DFT results

compound & case & functional & remark & IR band intensity per simulation cell (electric field along the surface normal) [km/mol] \\
\hline
OH-terminated amorphous SiO₂ (4.1 OH nm⁻²) & band of the antisymmetric C-H stretch of CH3 bonded to N (the higher in wavenumber of 2 such; one mode per cell) at the reacting site after the step O-H* + (O)2Hf(NEtMe)2* → (O)3Hf(NEtMe)* + HNEtMe (earlier: Hf(NEtMe)4 binds at O-H and loses NEtMe as HNEtMe, then the grafted group loses NEtMe as HNEtMe to another O-H), 1.5 nm² surface cell & GGA-PBEsol & not checked against measurements; one small patch, and a learned potential made the glass; the product may have lower forms & 3.3 \\